formula	symmetry	system	theory	remark	result
Ca₂ZrPt₃Ge₄	P4̄m2	neutral Pt vacancy (8-fold site), periodic cell with 30 atoms	r²SCAN	-	mean outward displacement of first-shell atoms from the defect site 0.002 Å; maximum displacement of a host atom from its unrelaxed position 0.047 Å
Zr₅Pb₃Se	P6₃/mcm	Te substituting for Se, site fraction 1/4	HISS	-	DOS near E_F (about ±0.4 eV) 0.324 states/eV per atom
Zr₂AuAg	I4/mmm	-	HISS	-	DOS near E_F (about ±0.2 eV) 0.862 states/eV per atom; average Fermi velocity 5.681 10⁵ m/s
Pb7Se3Te4	Cm	neutral H interstitial, 42-atom cell, from the pure elements	LAK	doubtful: it includes the strain energy of another functional's geometry	E_form 1.96 eV
ZnAlPS	R3m	B substituting for Zn, site fraction 1/16	rev-vdW-DF2	doubtful: it includes the strain energy of another functional's geometry	energy of substitution 3.27 eV
CaSc2Pd2	P4/mbm	-	GGA-PBEsol	without LO-TO splitting	top zone-centre optical mode 238 cm^-1
InAlAsSb	Pmn21	(110) surface, 11.2 Å film	optB86b-vdW	doubtful: it includes the strain energy of another functional's geometry	specific surface energy 0.59 J m-2
Au2Ag6Sb	Immm	(010) surface, 13.0 Å film	HSE06	-	vacuum work function 4.05 eV
Ti₂Pt	I4/mmm	-	GGA-PBEsol	-	cell volume per atom 15.5 Å3/atom
Sc3GaN4	Pmmm	Si substituting for N (site 4 of 5), 12.5% Si	mTASK	doubtful	net magnetic moment of the simulation cell (spin only) 0.111 μB; max. atomic spin moment m_s 0.030 μB
In4NP3	P3m1	(11-20) surface, 4.0 Å film	PBEsol+D3	-	calculated E_gap 1.94 eV
ZrIrCuAl	F4̄3m	-	GGA-PBEsol	-	bulk modulus 181 GPa